compound & system & functional & remark & Mo 3d5/2 core-level binding energy (CLBE, Fermi-level reference, aligned to one measured peak) [eV] & binding energy offset of the molybdenum 3d5/2 photoemission peak from the substrate's own peak [eV] \\
\hline
pristine molybdenum (110) substrate & surface Mo atom (bonded to 10 Mo, and to Cl of the adsorbate; 0.1 Å above the adsorbate-free surface's top heavy atom; one of 3 alike) beside reacted ClF3 (split into Cl (on Mo) and 3 × F (on Mo)), surface concentration Γ = 0.89 nm⁻² & PBEsol ΔSCF on r2SCAN+rVV10 geometries & its lab check passed, but had no case like this; other products may be lower & 227.74 & -0.15 \\